Calculated properties

rhombohedral HgZnSeTe (R3m)
functional: MS2
remark: doubtful: it includes the strain energy of another functional's geometry
formation energy per atom: -0.3 eV atom⁻¹